{"compound": "cyclo[CH(SiH3)CHCHCHCH]* → cyclo[CH(SiH2)CHCHCHCH]* + H* on Si-terminated IrSi(011) (b < a < c)", "method": "harmonic transition-state theory on optB88-vdW//rev-vdW-DF2", "remark": "the same calculation in rev-vdW-DF2 missed its lab check on barriers; it probably has a faster way to split; DFT didn't follow the whole path", "base-10 logarithm of the forward reaction rate constant in s⁻¹ at 200 °C": 5.0, "base-10 logarithm of the forward reaction rate constant in s⁻¹ at 300 °C": 6.3, "base-10 logarithm of the forward reaction rate constant in s⁻¹ at 400 °C": 7.1, "base-10 logarithm of the per-site reverse rate constant in s⁻¹ at 300 °C and unit coverages": -3.6, "base-10 logarithm of the reactive sticking coefficient at 300 °C": -0.1}
{"compound": "surface reaction C6H6(ads) → cyclo[CCHCHCHCHCH](ads) + H(ads) on Ru(10-15)", "method": "harmonic transition-state theory on r²SCAN+rVV10//rev-vdW-DF2", "remark": "the same calculation in rev-vdW-DF2 missed its lab check on barriers", "base-10 logarithm of the forward reaction rate constant in s⁻¹ at 200 °C": 10.5, "base-10 logarithm of the forward reaction rate constant in s⁻¹ at 300 °C": 10.9, "base-10 logarithm of the forward reaction rate constant in s⁻¹ at 400 °C": 11.1, "base-10 logarithm of the per-site reverse rate constant in s⁻¹ at 300 °C and unit coverages": 6.5, "base-10 logarithm of the reactive sticking coefficient at 300 °C": 0.0}
{"compound": "decomposition of adsorbed SiCl2I to adsorbed SiCl2 and adsorbed I on the silicon-terminated (10-11) face of hexagonal MoSi2", "method": "harmonic transition-state theory on RPBE//rev-vdW-DF2", "remark": "the surface itself rearranges", "base-10 logarithm of the forward reaction rate constant in s⁻¹ at 200 °C": 11.8, "base-10 logarithm of the forward reaction rate constant in s⁻¹ at 300 °C": 12.0, "base-10 logarithm of the forward reaction rate constant in s⁻¹ at 400 °C": 12.1, "base-10 logarithm of the per-site reverse rate constant in s⁻¹ at 300 °C and unit coverages": 5.2}
{"compound": "reaction Co(Me-amd)2* → Co(Me-amd)* + Me-amd* on Co/Si-terminated CoSi(100)", "system": "Me-amd: N,N'-dimethylacetamidinate", "method": "harmonic transition-state theory on r²SCAN+rVV10//rev-vdW-DF2", "remark": "the same calculation in rev-vdW-DF2 missed its lab check on barriers; the energy of spin polarization is rev-vdW-DF2's; may be bound too weakly, as this method favours another spin; the barrier may be far too high, as the path may not begin at the reactant's lowest pose; DFT didn't follow the whole path; the slab's lower magnetic state isn't used", "base-10 logarithm of the forward reaction rate constant in s⁻¹ at 200 °C": -2.5, "base-10 logarithm of the forward reaction rate constant in s⁻¹ at 300 °C": 0.4, "base-10 logarithm of the forward reaction rate constant in s⁻¹ at 400 °C": 2.4, "base-10 logarithm of the per-site reverse rate constant in s⁻¹ at 300 °C and unit coverages": -1.4, "base-10 logarithm of the reactive sticking coefficient at 300 °C": 0.0}
{"compound": "reaction Cu(dmap)* + H* → Cu* + Hdmap* on Cu(111)", "system": "Hdmap: 1-dimethylamino-2-propanol, dmap: 1-dimethylamino-2-propoxide", "method": "harmonic transition-state theory on r²SCAN+rVV10//rev-vdW-DF2", "remark": "the same calculation in rev-vdW-DF2 missed its lab check on barriers; the saddle is only one stage's, and another may be higher; DFT didn't follow the whole path", "log10 of the forward rate constant in s⁻¹ at 200 °C, per site at unit coverages": 2.3, "log10 of the forward rate constant in s⁻¹ at 300 °C, per site at unit coverages": 4.3, "log10 of the forward rate constant in s⁻¹ at 400 °C, per site at unit coverages": 5.7, "base-10 logarithm of the per-site reverse rate constant in s⁻¹ at 300 °C and unit coverages": 12.1}
{"compound": "reaction Ru(cyclo[CH2CHCHCHCHCH])* → Ru* + cyclo[CH2CHCHCHCHCH]* on Ru/Si-terminated CsCl-type RuSi(110)", "method": "harmonic transition-state theory on optB88-vdW//rev-vdW-DF2", "remark": "the same calculation in rev-vdW-DF2 missed its lab check on barriers; a much lower path may exist; DFT didn't follow the whole path", "base-10 logarithm of the forward reaction rate constant in s⁻¹ at 200 °C": -6.4, "base-10 logarithm of the forward reaction rate constant in s⁻¹ at 300 °C": -3.2, "base-10 logarithm of the forward reaction rate constant in s⁻¹ at 400 °C": -1.0, "base-10 logarithm of the per-site reverse rate constant in s⁻¹ at 300 °C and unit coverages": 7.8}
{"compound": "SiCl3* → SiCl2* + Cl* on Mo(111)", "method": "harmonic transition-state theory on RPBE//rev-vdW-DF2", "remark": "further bonds break past the saddle", "base-10 logarithm of the forward reaction rate constant in s⁻¹ at 200 °C": 10.9, "base-10 logarithm of the forward reaction rate constant in s⁻¹ at 300 °C": 11.3, "base-10 logarithm of the forward reaction rate constant in s⁻¹ at 400 °C": 11.6, "base-10 logarithm of the per-site reverse rate constant in s⁻¹ at 300 °C and unit coverages": 5.2}
{"compound": "CH2CH(CH2)OH* → CH2C(CH2)OH* + H* on Ir(111)", "method": "harmonic transition-state theory on rev-vdW-DF2", "remark": "this method missed its lab check on barriers", "base-10 logarithm of the forward reaction rate constant in s⁻¹ at 200 °C": 9.0, "base-10 logarithm of the forward reaction rate constant in s⁻¹ at 300 °C": 9.8, "base-10 logarithm of the forward reaction rate constant in s⁻¹ at 400 °C": 10.4, "base-10 logarithm of the per-site reverse rate constant in s⁻¹ at 300 °C and unit coverages": 5.9}